Simulation summary

Compound & Space group & Method & Result & measured \\
\hline
GdAg2Zn & C2/c & PBEsol & theoretical density 9.306 g/cm^3; average nearest-neighbour interatomic distance 2.718 Å; lattice parameter a 5.295 Å; b 12.86 Å; c-axis length 5.246 Å; interaxial angle β in the conventional cell 118.9 deg & - \\
MgAg$_{2}$Zn$_{6}$ & C2/m, #12 & r2SCAN & theoretical density 7.489 g/cm^3; average nearest-neighbour interatomic distance 2.637 Å; lattice parameter a 7.538 Å; b 4.576 Å; c-axis length 8.216 Å; interaxial angle β in the conventional cell 98.35 deg & - \\
CdPd$_{5}$Zn$_{2}$ & P4$_{2}$/mmc, #131 & r2SCAN & theoretical density 10.69 g/cm^3; average nearest-neighbour interatomic distance 2.647 Å; lattice parameter a 6.300 Å; c-axis length 6.072 Å & - \\
Sc2Y2GaAs5 & R-3m & r2SCAN & theoretical density 5.388 g/cm^3; average nearest-neighbour interatomic distance 2.771 Å; lattice parameter a 3.956 Å; c-axis length 48.57 Å; ⟨d$_{NN}$⟩ (As site, 6-fold coordination) 2.801 Å & - \\
In$_{3}$Al$_{2}$P$_{5}$ & R3m, #160 & r2SCAN & theoretical density 3.906 g/cm^3; average nearest-neighbour interatomic distance 2.436 Å; lattice parameter a 4.049 Å; c-axis length 49.70 Å; ⟨d$_{NN}$⟩ (P site, 4-fold coordination) 2.483 Å & - \\
Pb2CdBr6 & P-31m & r²SCAN+rVV10 & theoretical density 5.556 g/cm^3; average nearest-neighbour interatomic distance 2.858 Å; lattice parameter a 7.401 Å; c-axis length 6.340 Å; ⟨d$_{NN}$⟩ (Br site, 3-fold coordination) 2.959 Å & - \\
CsNa$_{2}$CdF$_{5}$ & Immm, #71 & r2SCAN & theoretical density 4.272 g/cm^3; average nearest-neighbour interatomic distance 2.303 Å; lattice parameter a 4.399 Å; b 6.195 Å; c-axis length 11.02 Å; ⟨d$_{NN}$⟩ (Na site, 7-fold coordination) 2.537 Å & - \\
Y$_{2}$Se$_{3}$ & P-3m1, #164 & PBEsol & theoretical density 5.337 g/cm^3; average nearest-neighbour interatomic distance 2.822 Å; lattice parameter a 4.458 Å; c-axis length 7.497 Å; d$_{avg}$ (Se site to first-shell neighbours) 2.945 Å & Y2Se3 (Fddd): density 5.13 g/cm³ \\
Be$_{2}$Ge & Fm-3m, #225 & r2SCAN & theoretical density 3.909 g/cm^3; average nearest-neighbour interatomic distance 2.321 Å; lattice parameter a 5.360 Å; ⟨d$_{NN}$⟩ (Be site, 4-fold coordination) 2.321 Å & - \\
Ag$_{2}$ScAsSe$_{4}$ & Imma, #74 & r2SCAN & theoretical density 6.235 g/cm^3; average nearest-neighbour interatomic distance 2.753 Å; lattice parameter a 7.868 Å; b 7.883 Å; c-axis length 11.19 Å; ⟨d$_{NN}$⟩ (Sc site, 6-fold coordination) 2.730 Å & - \\
TiCr$_{5}$Al$_{2}$ & P-4m2, #115 & r2SCAN & theoretical density 6.021 g/cm^3; lattice parameter a 4.644 Å; c-axis length 4.626 Å; ⟨d$_{NN}$⟩ (Al site, 12-fold coordination) 2.593 Å & - \\
Ti3Co4 & I4/mmm & r2SCAN & theoretical density 6.806 g/cm^3; average nearest-neighbour interatomic distance 2.535 Å; lattice parameter a 2.995 Å; c-axis length 20.64 Å; ⟨d$_{NN}$⟩ (Co site, 14-fold coordination) 2.727 Å & - \\